Q: What does hybrid DFT (HSE06) give for Li2W5S12 (P2)?
A: The theoretical E_gap is 1.99 eV.

Q: What does the study of doping limits (r²SCAN+rVV10, against HSE06's band edges) give for Pb2MgSe3 (Pnma)?
A: The n-type doping limit (E_CBM − EF) is 0.69 eV and the VBM-referenced Fermi energy at the hole-doping limit is 0.25 eV.

Task: estimate the DFT (r2SCAN) result for PdAlF5 (C2/c).
Answer: formation energy -2.77 eV per atom

Q: What does r²SCAN+rVV10 give for Ca3SiO4(O2) (C2/c)?
A: The theoretical density is 3.14 g/cc, the energy relative to the most stable decomposition products is 38 meV atom⁻¹ and the cohesive energy is 5.83 eV per atom.